First-principles data

| formula | case | method | remark | result |
|---|---|---|---|---|
| elementary step CH2NH2* → CHNH2* + H* at the Co/Si-terminated (110) surface of CoSi2 | - | rev-vdW-DF2 | - | d(C–H) at the transition state for the bond being cleaved 1.63 angstrom; transition-state imaginary-mode wavenumber with immobile slab atoms, sign dropped 790 cm^-1; Bader charge on the adsorbate in the transition state (net) -0.88 e; zero-point vibrational energy correction to the forward reaction barrier -0.16 eV |
| 5-coordinated surface site of ScF3 (100) | top Sc atom (originally bonded to 5 F), 1.62 nm² cell | r²SCAN+rVV10 | - | net Bader charge on the Sc atom 2.27 e; shortest bond length between the Sc atom and the surface 1.92 angstrom |
| F at the coincidence interface of Ir(111) with Si-terminated 3C-SiC(111) | most stable interstitial site, one solute atom per 0.77 nm², matched at 4:3 surface cells, rotated by 30°, SiC strained by 1.9% and 1.9% | r2SCAN | not checked against measurements; an idealized interface, with no sites tried inside the SiC | solute segregation energy, referenced to a substitutional site in bulk Ir (negative values favour segregation) -1.33 eV |
| the gas-phase ion-pair formation e⁻ + Mo(EtCp) → Mo⁺ + EtCp⁻ + e⁻ | - | ωB97M-V//ωB97X-D3(BJ) | not checked against measurements | thermochemical threshold at 0 K 7.50 eV |